Computed values

We ran r²SCAN on rhombohedral IrSc3O (No. 167) and found that its zz component of the Sc electric-field-gradient tensor in its principal axis system is 1.28 ×10²¹ V/m², its EFG asymmetry parameter η at the Sc site is 0.74, its magnitude of the Sc quadrupole coupling constant is 6.79 MHz, its Sc NQR frequency ν_NQR (highest line) is 1.37 MHz, its zz component of the O electric-field-gradient tensor in its principal axis system is -0.28 ×10²¹ V/m² and its EFG asymmetry parameter η at the O site is 0.00.
We ran r²SCAN+rVV10 on CaLa5Te8 (I-4) and found that its zz component of the Ca electric-field-gradient tensor in its principal axis system is 1.70 ×10²¹ V/m², its EFG asymmetry parameter η at the Ca site is 0.00, its magnitude of the Ca quadrupole coupling constant is 1.68 MHz and its Ca NQR frequency ν_NQR (highest line) is 0.360 MHz.
When rhombohedral BiSn2Au (No. 160) is calculated with r²SCAN+rVV10, the zz component of the Bi electric-field-gradient tensor in its principal axis system is 30.6 ×10²¹ V/m², the EFG asymmetry parameter η at the Bi site is 0.00, the magnitude of the Bi quadrupole coupling constant is 312 MHz and the Bi NQR frequency ν_NQR (highest line) is 52.1 MHz.
We ran r²SCAN on tetragonal KTlSe2H2 (No. 87) and found that its zz component of the H electric-field-gradient tensor in its principal axis system is 1.55 ×10²¹ V/m², its EFG asymmetry parameter η at the H site is 0.00, its magnitude of the H quadrupole coupling constant is 0.107 MHz, its H NQR frequency ν_NQR (highest line) is 0.081 MHz, its zz component of the Se electric-field-gradient tensor in its principal axis system is 36.8 ×10²¹ V/m² and its EFG asymmetry parameter η at the Se site is 0.04.
When hexagonal In3FeLa3Ge2 (No. 189) is calculated with r²SCAN, the zz component of the In electric-field-gradient tensor in its principal axis system is -12.5 ×10²¹ V/m², the EFG asymmetry parameter η at the In site is 0.12, the magnitude of the In quadrupole coupling constant is 234 MHz, the In NQR frequency ν_NQR (highest line) is 38.9 MHz, the zz component of the Ge electric-field-gradient tensor in its principal axis system is -11.5 ×10²¹ V/m² and the EFG asymmetry parameter η at the Ge site is 0.03.
When orthorhombic FeTmO3 (No. 62) is calculated with r²SCAN+U, the zz component of the Fe electric-field-gradient tensor in its principal axis system is -1.55 ×10²¹ V/m² and the EFG asymmetry parameter η at the Fe site is 0.80.
We ran r²SCAN on orthorhombic Rh5TiSc6 (No. 65) and found that its zz component of the Ti electric-field-gradient tensor in its principal axis system is -3.57 ×10²¹ V/m², its EFG asymmetry parameter η at the Ti site is 0.42, its magnitude of the Ti quadrupole coupling constant is 21.3 MHz and its Ti NQR frequency ν_NQR (highest line) is 4.49 MHz.
We ran r²SCAN on orthorhombic SnAl3Ba4 (No. 25) and found that its zz component of the Sn electric-field-gradient tensor in its principal axis system is 6.26 ×10²¹ V/m² and its EFG asymmetry parameter η at the Sn site is 0.91.
When CsTl2ZrBr8 (P2/m) is calculated with r²SCAN+rVV10, the zz component of the Zr electric-field-gradient tensor in its principal axis system is 1.88 ×10²¹ V/m², the EFG asymmetry parameter η at the Zr site is 0.73, the magnitude of the Zr quadrupole coupling constant is 8.00 MHz and the Zr NQR frequency ν_NQR (highest line) is 2.21 MHz.
When tetragonal Ru2CaGe2 (No. 139) is calculated with r²SCAN, the zz component of the Ca electric-field-gradient tensor in its principal axis system is -3.55 ×10²¹ V/m², the EFG asymmetry parameter η at the Ca site is 0.00, the magnitude of the Ca quadrupole coupling constant is 3.50 MHz, the Ca NQR frequency ν_NQR (highest line) is 0.750 MHz, the zz component of the Ru electric-field-gradient tensor in its principal axis system is 6.97 ×10²¹ V/m² and the EFG asymmetry parameter η at the Ru site is 0.00.
We ran r²SCAN+U on triclinic W2CuSrO8 (No. 2) and found that its zz component of the Sr electric-field-gradient tensor in its principal axis system is 7.79 ×10²¹ V/m², its EFG asymmetry parameter η at the Sr site is 0.62, its magnitude of the Sr quadrupole coupling constant is 57.4 MHz, its Sr NQR frequency ν_NQR (highest line) is 9.27 MHz, its zz component of the Cu electric-field-gradient tensor in its principal axis system is -13.2 ×10²¹ V/m² and its EFG asymmetry parameter η at the Cu site is 0.13.
We ran r²SCAN on orthorhombic Al2GaPt8 (No. 71) and found that its zz component of the Ga electric-field-gradient tensor in its principal axis system is 5.01 ×10²¹ V/m², its EFG asymmetry parameter η at the Ga site is 0.31, its magnitude of the Ga quadrupole coupling constant is 20.7 MHz, its Ga NQR frequency ν_NQR (highest line) is 10.5 MHz, its zz component of the Al electric-field-gradient tensor in its principal axis system is -0.38 ×10²¹ V/m² and its EFG asymmetry parameter η at the Al site is 0.59.
When orthorhombic AlPd2Ba (No. 59) is calculated with r²SCAN, the zz component of the Ba electric-field-gradient tensor in its principal axis system is -14.0 ×10²¹ V/m², the EFG asymmetry parameter η at the Ba site is 0.37, the magnitude of the Ba quadrupole coupling constant is 79.9 MHz, the Ba NQR frequency ν_NQR (highest line) is 40.8 MHz, the zz component of the Pd electric-field-gradient tensor in its principal axis system is 10.1 ×10²¹ V/m² and the EFG asymmetry parameter η at the Pd site is 0.43.
When orthorhombic Au2Ru2La5 (No. 64) is calculated with r²SCAN, the zz component of the Ru electric-field-gradient tensor in its principal axis system is -4.46 ×10²¹ V/m², the EFG asymmetry parameter η at the Ru site is 0.63, the magnitude of the Ru quadrupole coupling constant is 49.6 MHz and the Ru NQR frequency ν_NQR (highest line) is 14.0 MHz.
We ran r²SCAN+rVV10 on K3AcNp2Se6 (C2/m) and found that its zz component of the Ac electric-field-gradient tensor in its principal axis system is 10.4 ×10²¹ V/m² and its EFG asymmetry parameter η at the Ac site is 0.64.
We ran r²SCAN+U on double perovskite Ba2MnWO6 (Fm-3m) and found that its zz component of the Ba electric-field-gradient tensor in its principal axis system is 0.00 ×10²¹ V/m², its zz component of the Mn electric-field-gradient tensor in its principal axis system is -0.007 ×10²¹ V/m², its EFG asymmetry parameter η at the Mn site is 0.00, its magnitude of the Mn quadrupole coupling constant is 0.056 MHz, its Mn NQR frequency ν_NQR (highest line) is 0.017 MHz and its zz component of the W electric-field-gradient tensor in its principal axis system is -0.036 ×10²¹ V/m².